Calculated properties

As measured, SeO2 (P42/mbc) has a refractive index of 1.76 (at 589 nm).
Q: What does HSE06+BSE give for monoclinic SeO2 in Cc?
A: The electron–hole binding energy of the lowest direct excitonic state is 1.509 eV, the spectral position of the lowest-energy bright exciton is 3.280 eV and the refractive index at 589 nm including excitonic effects is 2.063.